Computed values

PBEsol on HSE06 bands + SOC predicts that Sc3InN4 (space group Pmmm) (+1.2% biaxial strain in the (010) plane) (remark: doubtful) has a p-type carrier mobility at 300 K, perpendicular to the plane of applied strain of 197.7 cm²/Vs.
hybrid DFT (HSE06) gives TiPd5P (space group #123) a volume per atom of 14.8 Å³/atom.
GW (G₀W₀@r2SCAN) predicts that ordered As2Se1.5Te1.5 (space group #8) has a calculated minimum direct band gap of 0.713 eV.
GAM gives Ti3VRh2Pt2 (space group #69) (remark: not the ground state; doubtful) an E_f of -0.57 eV per atom.
r2SCAN+D3(BJ) gives Ag5Mg (space group #155) a volume per atom of 17.0 Å³/atom.
PBEsol+D3 predicts that AgAuGa2Se4 (space group #10) has a directionally averaged hole effective mass (harmonic mean) of 0.540 m_e, a Voigt–Reuss–Hill shear modulus of 6.26 GPa, an E_VRH of 16.63 GPa, a maximum zone-centre vibrational frequency of the computational cell of 288.5 cm^-1, a mixing energy relative to AuGaSe2 and AgGaSe2 in the P42/m structure of 1.838 meV atom⁻¹ and a νH of 0.328.
DFT-PBEsol predicts that Sr4SbBiO (space group #107) has an elastic stiffness constant C13 of 22.07 GPa, an elastic stiffness constant C33 of 59.34 GPa, an elastic stiffness constant C44 of 23.22 GPa, a νH of 0.228, a polycrystalline P-wave velocity of 3.723 km s⁻¹ and a transverse wave speed cT in a polycrystalline solid of 2.211 km s⁻¹.
DFT-PBEsol predicts that Y3LuNi4Sb4 (space group P-43m) (remark: doubtful: the gap is so narrow that the bands may be inverted) has an electron band mass of 0.74 m_e.
PET-OMat-S (machine-learned potential) gives Ta8Cd (space group #139) (remark: without LO-TO splitting) an ω_max(Γ) of 168 cm^-1.
rVV10 predicts that GaTiO (space group P4/nmm) has a DOS within ~0.2 eV of EF of 0.498 states/eV per atom, a Voigt–Reuss–Hill shear modulus of 40.05 GPa, an E_VRH of 104.8 GPa, an elastic stiffness constant C11 of 72.63 GPa, an elastic stiffness constant C12 of 62.61 GPa and an elastic stiffness constant C13 of 56.02 GPa.
DFT (r2SCAN) predicts that NaAg3ZrS4 (space group #215) has a directionally averaged hole effective mass (harmonic mean) of 0.773 m_e.
DFT (r2SCAN) gives RbKAlF5 (space group #47) (shear strain of +3% between the [010] and [100] directions) a static dielectric constant of 5.1.